Simulation summary

FeIr4 in No. 87 by PBEsol => magnetisation μ0M in PBEsol 0.00 T
NiAs-type manganese antimonide in No. 194 by PBEsol => magnetisation μ0M in PBEsol 0.91 T